compound & functional & remark & distance to the nearest Cu atom (at its lowest site) [Å] & height above the clean surface's outermost atom (at its lowest site) [Å] & Bader charge (at its lowest site) [e] & magnitude of its Hirshfeld spin moment (at its lowest site) [μB] \\
\hline
a single Cu adatom on Cu(100) with In in a quarter of its top layer & r²SCAN+rVV10 & the adatom is metastable, as it's lower once it enters or rearranges the surface; the added element's arrangement is assumed & 2.35 & 1.13 & -0.04 & 0.00 \\